Calculations on a C atom (bonded to H and 2 C) of intact adsorbed 2,2,6,6-tetramethyl-3,5-heptanedione (enol) on hydroxylated monoclinic HfO2(-111), with 2.3 terminal OH and 2.3 bridging OH per nm² (coverage 0.57 per nm²) with r2SCAN+rVV10 (remark: at best metastable, as a reacted form is lower) yield an interatomic distance between bonded C and H atoms of 1.08 angstrom, a min. C-C bond distance of 1.37 angstrom, a maximum C–C bond length of 1.42 angstrom and a vertical distance above the highest heavy atom of the adsorbate-free surface of 2.5 angstrom.
With HSE06 on r2SCAN geometries, we obtain for an O atom (bonded to 1 In and 2 Ga; 3.35 Å from the defect) at an O vacancy (charge +2; the missing O was bonded to 3 Ga; nearest metals Ga at 1.6 Å, Ga at 2.0 Å, Ga at 2.1 Å, In at 2.9 Å and Ga at 3.6 Å) in amorphous In-Ga oxide (In:Ga = 1:5) (remark: such values missed their lab check; a learned potential made the glass; the sign means little, as η is near 1) a ¹⁷O quadrupolar coupling constant C_Q of -3.77 MHz.
With harmonic transition-state theory on rev-vdW-DF2, we obtain for the reaction C6H6* → cyclo[CCHCHCHCHCH]* + H* on Mo/Si-terminated tetragonal MoSi2(110) (remark: this method missed its lab check on barriers) a log10 k$_{fwd}$ (s⁻¹) at 200 °C of 6.0, a log10 k$_{fwd}$ (s⁻¹) at 300 °C of 7.0, a log10 k$_{fwd}$ (s⁻¹) at 400 °C of 7.6, a log10 of the reverse reaction rate per site in s⁻¹ at unit coverages and 300 °C of 7.1 and a log10 γ at 300 °C, γ = reaction probability per gas-surface collision of -2.1.
Calculations on the ligand transfer F* + BCl3 → Cl* + BFCl2, which hands Cl to a top Al atom (originally bonded to 2 O and 2 F) on fluorinated α-Al$_2$O$_3$(0001) with 10.2 F/nm² (1.37 nm² cell) with ωB97M-V//r2SCAN+rVV10 (remark: r2SCAN+rVV10 missed its lab check on barriers; a lower path may exist; a more strongly bound state lies off this path; the starting site has a lower form) yield a highest overall barrier between any state and a later state, with the desorption step counted of 0.36 eV.
Calculations on an extra Co atom in amorphous MgAl2O4 (mean over cells' lowest sites) with DD-PBE0 on r2SCAN geometries (remark: not checked against measurements; a learned potential made the glass) yield a transition level ε(3+/2+) measured from the VBM of 1.07 eV, a transition level ε(2+/+) measured from the VBM of 4.44 eV and a transition level ε(+/−) measured from the VBM of 5.61 eV.
With r²SCAN, we obtain for a complex of a substitutional magnesium impurity at the gallium site and a substitutional silicon impurity at the gallium site (Mg$_{\mathrm{Ga}}$–Si$_{\mathrm{Ga}}$) in cubic GaP (charge 0, Cs symmetry, local vibrational mode: the 3rd highest of 4 found about its light atoms) a harmonic vibrational frequency shift on substituting ³⁰Si for the defect's ²⁸Si of -8.0 cm-1.
With r²SCAN, we obtain for a Ga atom (with a share of the trapped electrons; neighbours O at 1.85, 1.85 and 2.19 Å; nearest metal Zn at 2.39 Å; 2.82 Å from the defect) at interstitial H (charge -1; as a hydroxyl; nearest metals Ga at 2.5 Å, Zn at 2.5 Å, Ga at 2.5 Å, Ga at 2.7 Å and Ga at 2.8 Å) in amorphous Ga-Zn oxide (Ga:Zn = 2:1) (remark: a learned potential made the glass; metals trap two of the electrons) a gain ΔN$_s$ in sphere-integrated s-state occupation, referenced to the same atom in the defect-free system of 0.16.
Calculations on a Hf atom (in a molecule with no bond to the surface; bonded to 3 N and 5 C) of intact adsorbed HfCp(NMe2)3 on OH/H-terminated Si(100)-(2×1) (one of each per dimer, all OH on the same side of the dimer row) (coverage 0.85 per nm²) with PBEsol ΔSCF on r2SCAN+rVV10 geometries (remark: its lab check passed, but had no case like this; the surface is metastable, as it has a lower form; its calibration, in a metal, may not carry over; less sure for a transition metal in a compound) yield a Hf 4f7/2 core-level binding energy (CLBE, from the surface's pre-adsorption vacuum level, aligned to one measured peak) of 20.20 eV.
With HSE06 on r2SCAN geometries, we obtain for interstitial H at the Te core of the 30° Shockley partial in CdTe (F-43m) (Burgers vector 1/6⟨112⟩, line along ⟨110⟩, glide plane (111), lowest core structure found, one defect per 18.5 Å of line) (remark: the same calculation in r2SCAN missed its lab check in Si; includes the potential of a charged line, which depends on the cell) a binding energy to the dislocation in charge state +1 (positive = attractive) of 1.23 eV.
With rev-vdW-DF2, we obtain for Cu diffusion in bulk Ru (remark: the same calculation in r2SCAN missed its lab check) a migration energy of the substitutional copper–ruthenium vacancy complex of 2.07 eV.
With r2SCAN+rVV10, we obtain for (Na, Ta) co-substituted perovskite CaTiO$_3$ (1 Na on Ca sites and 1 Ta on Ti sites per 8 formula units) (one quasi-random cell, stress-free, space group P1) (remark: not checked against measurements) an O contribution to the valence band maximum of 0.95, a normalized projection of the CBM onto Ti atoms of 0.91 and a normalized projection of the CBM onto O atoms of 0.05.
With RPBE, we obtain for Fe/Ir(100) (single adatom) (remark: the same calculation in r2SCAN+rVV10 missed its lab check on barriers) a surface migration energy by the hopping mechanism, easiest direction of 0.924 eV and an E$_{exch}$, barrier for swapping with a top-layer atom of 1.265 eV.
With ωB97X-D3(BJ), we obtain for the encounter complex of IrH(PF$_3$)$_3$ and HI en route to the oxidative-addition product IrH$_2$I(PF$_3$)$_3$ in the gas phase (singlet) a ΔS with respect to the free reactants at 298 K and 1 bar of -143.6 J/(mol K) and a Hirshfeld charge of the first reactant fragment of -0.23 e.
Calculations on an In atom (bonded to 6 O; 2.86 Å from the defect) at interstitial H (charge +1; as a hydroxyl; nearest metals Zn at 2.4 Å, In at 2.6 Å, In at 2.8 Å, In at 2.9 Å and In at 3.0 Å) in amorphous In-Zn oxide (In:Zn = 2:1) with r²SCAN (remark: such values missed their lab check, which had only other elements; a learned potential made the glass; the structure isn't a minimum in HSE06) yield a ¹¹⁵In quadrupolar coupling constant C_Q of -182 MHz and a quadrupolar asymmetry of 0.53.
Calculations on the fifth transition state in the aqueous cleavage of the Si-O bond of SiF3-OAl(OH)3⁻ (a cluster model of a silicate of Al) by OH⁻ (3 further explicit waters, etchant at 1 mol/L, associative path; at this point: H transfer) with ωB97M-V/SMD//B3LYP-D4 (remark: continuum solvation is poor at so high a charge) yield a bond order (Wiberg) of the Si–O linkage to the departing fragment of 0.48, an IAO atomic charge at the Si centre of 1.93 e and an IAO atomic charge on the departing O atom of -0.86 e.
Calculations on B substituting for Si at the coincidence interface of tetragonal MoSi2(110) with bcc Ta(110) (most stable site, one solute atom per 1.06 nm², matched at 3:7 surface cells, rotated by 24.7°, Ta strained by 1.4% and -3.1%) with r²SCAN (remark: an idealized interface, with no sites tried inside the Ta) yield a minimum B-Si distance from the solute of 1.96 angstrom, a minimum B-Ta distance from the solute of 2.24 angstrom, a minimum B-Mo distance from the solute of 2.45 angstrom, a QTAIM charge of the B solute of -1.49 e and a site volume of the B solute from Voronoi tessellation of 13.1 Å^3.
With HSE06 on r2SCAN geometries, we obtain for GaAlAs2 (P-4m2) with C on 12.5% of the Ga sites (1.4×10²¹ cm⁻³) (ordered alloy, periodic array of neutral dopants, at the undoped r2SCAN lattice, no spin-orbit coupling) (remark: not checked against measurements; its carriers are neither clearly free nor bound; the conduction band edge is ill-defined) a majority-spin energy shift due to doping of the lowest-lying state of the split conduction band bottom of -1.177 eV, a percentage spectral weight in the lowest-lying majority-spin level of the split conduction band bottom of 28 %, a ΔE on doping (2nd-lowest sublevel of the split CB edge, majority spin) of -0.097 eV, a w$_2$ of the split conduction band minimum (majority spin) of 46 %, an energy shift with doping of the third-lowest level split from the conduction band edge (majority spin) of 0.677 eV and a third-lowest split CB-edge level spectral weight, majority spin of 14 %.
Calculations on Sr-site-substituted SrZrO$_3$ in the perovskite structure (1 Cd per 8 f.u.) (stress-free, space group Pm, pseudocubic axes a ≤ b ≤ c, single domain at 0 K and fixed strain) with LDA (remark: the same calculation in r2SCAN+rVV10 missed its lab check; the cell is polar, so this may be a frozen ferroelectric's response) yield a lowest principal static dielectric constant of 30.6, an intermediate principal static dielectric constant of 33.7 and a maximum principal static relative permittivity of 34.4.
With r2SCAN+rVV10 on rescaled rev-vdW-DF2 geometries, we obtain for Pd substituting for one Ni atom at a depth of 0.2 Å in Al/Ni-terminated NiAl(110) (remark: the same calculation in rev-vdW-DF2 missed its lab check on pure metals) a reaction energy for substituting Pd for Ni, consuming solid Pd and forming ferromagnetic solid Ni of -0.76 eV and a solute segregation energy (zero at the corresponding site 4.2 Å deep, negative where this site is more stable) of -0.60 eV.
Calculations on a shorted capacitor of monoclinic (P21/c) ZrO2 (001) between Ta-ended TaN(111) electrodes (8 cation planes thick, clamped to the polar phase's lattice, twofold axis a along the polar phase's long axis, rock-salt TaN strained to fit the film, abrupt single-domain model, at the narrower of its two interfaces) with r2SCAN+rVV10 (remark: not checked against measurements; the film reconstructed here) yield an interplanar distance from the film's interfacial cation layer to the nearest electrode plane of 2.61 angstrom, a rumpling of the electrode's first atomic plane of 0.42 angstrom, a net charge of the nearer electrode half by Bader partitioning, normalised to interface area of 3.79 e/nm², a mean O Bader charge (outermost O sites of the film) of -1.34 e and a largest outward offset of the film's O from its terminal cation layer of 1.41 angstrom.
With r²SCAN, we obtain for a complex of a substitutional aluminum impurity at the magnesium site and a substitutional lithium impurity at the magnesium site (Al$_{\mathrm{Mg}}$–Li$_{\mathrm{Mg}}$) in rock-salt MgO (charge 0, atom: O with 1 Al at 1.93 Å, 4 Mg at 2.06 to 2.22 Å and 1 Li at 2.18 Å, 1.9 Å from the defect) a ground-state Bader charge of O of -1.67 e and a change in O Bader charge relative to the perfect crystal of 0.00 e.
With r2SCAN+rVV10, we obtain for the reaction In-O + H2 → In-H + H-O of one molecule with one In-O bond in InGaZnO$_4$ in non-crystalline form (at one 2.18 Å bond picked as typical, with the attacked In bonded to 5 O, and the leaving O to 1 Ga, 1 Zn and 1 In at angles of 114° and 126° to the bond, with the molecule beside it, before it reacts) (remark: a learned potential made the glass) a Bader effective charge of the In being attacked of 1.91 e, an AIM charge on the departing oxygen atom of -1.28 e, a Bader charge of the molecule's attacking hydrogen of -0.07 e and a net Bader charge on the transferring H of 0.05 e.
Calculations on the reaction Si-O + CH3OH → Si-OCH3 + H-O of one molecule with one Si-O bond in amorphous HfSiO4 (at one 1.66 Å bond picked as typical, with the attacked Si bonded to 4 O, and the leaving O to 1 Si and 2 Hf at angles of 100° and 101° to the bond) with rev-vdW-DF2 on r2SCAN+rVV10 geometries (remark: the same calculation in r2SCAN+rVV10 missed its lab check on reaction energies; a learned potential made the glass; other bonds change too; the search is unsure in glasses with a metal) yield an energy change on reaction, starting from the free gas and the gas-free glass (negative when favoured) of 0.95 eV.
Calculations on the O interstitial near the interfaces of a Hf$_{0.5}$Zr$_{0.5}$O$_2$/SiO$_2$/Si(001) gate stack (0.1 Å into the Si from interface 4, the lower (001) face of Si against SiO2, bonded to 2 Si at charge 0, bonded to 2 Si at charge -2, Fermi level at the VBM of Si, against O2 molecules) with HSE (remark: one site in one model; the defect moves or rebonds away from this site; not checked against measurements) yield a formation energy, charge state 0 of -4.17 eV.